Computed values

r2SCAN+D3(BJ)-ATM gives Hg substituting for Sc (site 1 of 4) in Sc4HfTiO10 (Cm) (1 in 12) a substitution energy of 10.95 eV.
HSE gives tungsten at the hafnium position (WHf) (13-fold site) in Hf5Te4 (I4/m) (1 in 15) a substitution energy of 2.07 eV.
GGA-PBEsol gives hafnium at the titanium position (HfTi) in TiNbAlC (P-3m1) (1 in 8) (remark: doubtful) a substitution energy of 0.16 eV.
r2SCAN+SOC gives palladium at the platinum position (PdPt) in Mg4IrPtAl2 (P-6m2) (1 in 4) a substitution energy of 1.00 eV.
MS-B86bl gives gold at the tungsten position (AuW) in cubic WO3 (1 in 8) (remark: doubtful: it includes the strain energy of another functional's geometry) a substitution energy of 11.26 eV.
vdW-DF-C09 gives zinc at the gold position (ZnAu) (site 1 of 3) in Y4Au3Al (Pmm2) (1 in 12) (remark: doubtful: it includes the strain energy of another functional's geometry) a substitution energy of 0.99 eV.
SCAN+rVV10 predicts that vanadium at the molybdenum position (site 1 of 2) in Gd2Mo3O12 (P-421m) (1 in 6) (remark: doubtful: it includes the strain energy of another functional's geometry) has a substitution energy of 1.19 eV.
HSE predicts that antimony at the phosphorus position (SbP) in Ga2AlN2P (P63mc) (1 in 6) has a substitution energy of 2.80 eV.
r²SCAN predicts that H substituting for O in hexagonal ZrO (P-62m) (1 in 18) has a substitution energy of 5.88 eV.
r2SCAN+rVV10 predicts that indium at the lead position (InPb) (next to 3 Se) in PbCdSeTe (P1) (1 in 9) has a substitution energy of 0.32 eV.
r2SCAN+D3(BJ) gives Sn substituting for Bi in BiTeSe4 (P-1) (1 in 6) a substitution energy of -0.76 eV.
GGA-PBEsol predicts that silicon at the phosphorus position (SiP) in H6PNO4 (I-42d) (1 in 4) (remark: doubtful: the cell's symmetry or starting geometry may have kept it from a lower structure) has a substitution energy of 1.46 eV.